DFT results

At the PBEsol level, MnInAsSe (space group R3m) (remark: not the ground state) shows a net magnetization of 1.25 μB/atom.
At the PBEsol level, FeNiSe2 (space group Pnnm) shows a DOS near EF (about ±0.2 eV) of 0.764 states/eV per atom, a degree of spin polarisation around EF of -26.48 % and a largest local spin magnetic moment μ_spin of 1.888 μB.
According to DSH, Pb4Cd2O4BrCl3 (space group P1) (ε_biax = +1.5% in the (010) plane, all other strains zero) has a theoretical VBM–CBM gap of 4.12 eV.
At the HSE06 level, Ta2Mn4GeSi (space group P4/mmm) (remark: doubtful: it relaxed to a cell whose proportions differ from the given one's by over 8%; without LO-TO splitting) shows a maximum zone-center phonon frequency (no LO-TO splitting) of 271 cm^-1.
At the vdW-DF-cx level, ScPb2TaO6 (space group P4/mmm) (at a pressure of 4 GPa) (remark: doubtful) shows a CBM effective mass of 0.43 mₑ.
According to PBEsol, Pb4Hg2Se3Te3 (space group Cm) (at 1.5 GPa) has a theoretical VBM–CBM gap of 0.00 eV.
At the HSE06 level, Pb4Ge3Sn (space group Cmm2) (+3% biaxial strain in the (100) plane) shows a DOS near EF (about ±0.2 eV) of 0.245 states/eV per atom.
According to r²SCAN, Cs2YScO4 (space group P-3m1) has a theoretical VBM–CBM gap of 3.08 eV.
At the HSE06 level, TaNiGe (space group P-62m) (remark: doubtful: it includes the strain energy of another functional's geometry) shows a relative total energy (Pnma phase taken as zero) of 88.66 meV per atom.
According to r²SCAN, Ti3Ru (space group Fm-3m) (at 2.5 GPa) has a net magnetization of 0.71 μB/atom.
According to r²SCAN, InGa6N4As3 (space group R3m) (+1% biaxial strain in the (0001) plane, other dimensions held) has a nearest-neighbor distance averaged over all atoms of 2.078 angstrom, a minimum first-shell coordination distance d_min of As of 2.339 angstrom and a longest As–neighbour distance in the first coordination sphere of 2.638 angstrom.
At the PET-OMat-S (machine-learned potential) level, Zr4CoRh5Sn4 (space group Pm) shows a Voigt–Reuss–Hill shear modulus of 49.00 GPa, a Young's modulus (Voigt–Reuss–Hill average) of 132.2 GPa, a ν_VRH of 0.349, a polycrystalline longitudinal sound velocity of 4.843 km/s, a S-wave velocity of the polycrystalline material of 2.334 km/s and a Debye characteristic temperature from elastic data of 294.6 K.
At the r²SCAN-L level, HfScRu (space group Pmmm) shows a ΔHf of -0.46 eV per atom.
According to WC, Fe3Pt2 (space group I4/mmm) (lattice fixed to that of Fe3Co2) has a DOS near EF (about ±0.2 eV) of 1.034 states/eV per atom, a degree of spin polarisation around EF of 2.76 % and a largest local spin magnetic moment μ_spin of 2.124 μB.
At the r²SCAN level, Rb2KNaCu2P2 (space group Pm) shows a CBM effective mass of 0.49 mₑ.
At the evGW@r²SCAN level, Ba2AgLiTe2F2 (space group P-4m2) shows a theoretical minimum vertical band gap of 3.699 eV and a median ħω of optical transitions of 6.623 eV.